DFT results

Within HSE06 + one-dimensional multiphonon theory, S on O's site next to interstitial H in monoclinic HfO2 [P21/c] (on the O site with 3 Hf neighbours at a mean 2.08 Å, net spin 0 μB at charge +1 and 1 μB at charge 0) (remark: one charge is never the lowest (negative U); from an extrapolated curve; near or past the s-wave limit, so it only shows fast capture; such values missed their lab check badly, and real capture can be far faster) is found to have an electron capture cross-section σn at room temperature via direct multiphonon emission, defect charge q = +1 before capture of 1.7e-13 cm², an electron capture cross-section σn at 150 K via direct multiphonon emission, defect charge q = +1 before capture of 2.2e-13 cm², an electron capture cross-section σn at 450 K via direct multiphonon emission, defect charge q = +1 before capture of 1.5e-13 cm², an electron capture coefficient Cn at room temperature by direct multiphonon capture, initial charge state +1 of 1.6e-06 cm³/s and an activation energy of the electron capture cross-section near 300 K, charge state +1 of -0.01 eV.